Simulation summary

Compound & Space group & Theory & Result \\
\hline
CaGaF5 & P212121 & HSE & theoretical minimum direct band gap 8.45 eV; theoretical SOC-corrected band gap 8.44 eV \\
Ni$_3$Pt$_4$Si & #139 & r²SCAN & minimum Ni–Pt interatomic distance 2.58 Å; minimum Pt–Si interatomic distance 2.58 Å \\
In$_2$OSr$_6$ & #225 & r²SCAN & Fermi-level DOS projected onto Sr 4d orbitals (per eV per Sr atom) 0.56; Fermi-level DOS projected onto In 5s orbitals (per eV per In atom) 0.010; Fermi-level DOS projected onto In 5p orbitals (per eV per In atom) 1.30; Fermi-level DOS projected onto O 2p orbitals (per eV per O atom) 0.004 \\
Ga$_2$Ni$_9$Te & #123 & r²SCAN & interband part of Im ε(ω) at a photon energy of 0.5 eV 45; interband part of Im ε(ω) at a photon energy of 0.75 eV 59; interband part of Im ε(ω) at a photon energy of 1 eV 73; interband part of Im ε(ω) at a photon energy of 1.25 eV 60; interband part of Im ε(ω) at a photon energy of 1.5 eV 43; interband part of Im ε(ω) at a photon energy of 2 eV 25 \\
Bi$_3$K$_3$Se$_8$U & #166 & r2SCAN+rVV10 & K 3p electron count per atom (filled states) 6.0; centroid of the occupied K 3p PDOS (E$_{VBM}$ = 0) -14.05 eV; Bi 6s electron count per atom (filled states) 2.0; centroid of the occupied Bi 6s PDOS (E$_{VBM}$ = 0) -10.48 eV; Bi 6p electron count per atom (filled states) 2.2; U 6d electron count per atom (filled states) 2.4 \\
C14H7Cl2FN2O3 & P-1 & r2SCAN+rVV10 & E$_f$ -0.22 eV/atom \\
Cd2UF8 & I-42m & r2SCAN+U & valence band effective density of states N$_v$ at 300 K 8.6e+20 per cm³; VB1–VB2 splitting in the spin channel of the VBM 0.18 eV \\
Br$_4$LaRa & #15 & r2SCAN+rVV10 & interband part of Im ε(ω) at a photon energy of 3 eV 0.15; interband part of Im ε(ω) at a photon energy of 5 eV 0.13 \\
Co$_3$CrLi$_3$O$_8$ & #12 & r2SCAN+U & m$_h$* (∥ a) 3.3 m_0; m*$_h$,b 4.8 m_0; hole effective mass m$_h$* normal to the (001) plane 8.6 m_0 \\
Br$_6$Hg$_3$Te$_2$U & #12 & r2SCAN+U & average Hg Bader charge 0.35 e; average U Bader charge 2.25 e; average Te Bader charge 0.16 e; average Br Bader charge -0.61 e \\
Br$_6$MnRb$_2$Sr & #225 & r2SCAN+U+rVV10 & E$_f$ -1.87 eV/atom \\
HfSn$_2$ & #70 & r²SCAN & R at λ = 450 nm 54 %; R at λ = 550 nm 55 %; R at λ = 633 nm 54 %; R at λ = 650 nm 54 % \\
P$_5$V$_2$ & #62 & r²SCAN & E$_f$ -0.52 eV/atom \\
Ge$_4$Ni$_7$ & #187 & r²SCAN & optical absorption per unit volume of a small spherical particle in water between 400 and 700 nm 21 μm²/μm³; optical absorption per unit volume of a small spherical particle in water between 700 and 1350 nm 5.8 μm²/μm³ \\
K$_3$NbPb$_2$S$_6$ & #12 & r2SCAN+rVV10 & theoretical min. direct gap (incl. SOC) 0.89 eV \\
Cr4Ir5Zn & P4/mmm & r2SCAN + SOC & magnetocrystalline anisotropy energy per unit volume -13.5 MJ/m³; magnetic anisotropy ΔE -2.9 meV per magnetic atom \\
Bi$_4$O$_7$Pd & #12 & r²SCAN & volumetric mass density 9.89 g/cm3 \\
Sr2Co2O5 & P1 & r2SCAN+U & average Sr Bader charge 1.61 e; average Co Bader charge 1.58 e; average O Bader charge -1.27 e \\
Ge$_2$LaLiPd & #119 & r²SCAN & electric field gradient (EFG) V$_{zz}$ at lithium nuclei -0.02 ×10²¹ V/m²; electric field gradient (EFG) V$_{zz}$ at lanthanum nuclei 4.98 ×10²¹ V/m²; η of the EFG at La 0.00; magnitude of the La quadrupole coupling constant 24.8 MHz; maximum lanthanum nuclear quadrupole resonance (NQR) frequency 5.31 MHz; electric field gradient (EFG) V$_{zz}$ at palladium nuclei -0.58 ×10²¹ V/m² \\
AgCl$_6$Na$_5$ & #12 & r2SCAN + SOC & magnitude of the valence-band spin splitting 0.00 meV; linear spin-splitting coefficient for holes 0.00 eV Å; spin-orbit-induced spin splitting in the conduction band 0.00 meV; conduction band spin splitting parameter α$_c$ 0.00 eV Å \\
Cs2AgAsSe4 & P-1 & r2SCAN+rVV10 & Cs 5p electron count per atom (filled states) 6.0; centroid of the occupied Cs 5p PDOS (E$_{VBM}$ = 0) -8.06 eV; Ag 4d electron count per atom (filled states) 9.8; centroid of the occupied Ag 4d PDOS (E$_{VBM}$ = 0) -3.03 eV; As 4s electron count per atom (filled states) 1.5; centroid of the occupied As 4s PDOS (E$_{VBM}$ = 0) -12.36 eV \\
F$_2$FeO$_8$P$_2$V & #2 & HSE & theoretical minimum direct band gap 2.58 eV \\
BaCo$_4$Sn$_{12}$ & #204 & r²SCAN & net magnetization 0.00 μB per atom \\
AgCeS$_4$Tb & #74 & r2SCAN+rVV10 & electron m* (∥ b) 31 m_0 \\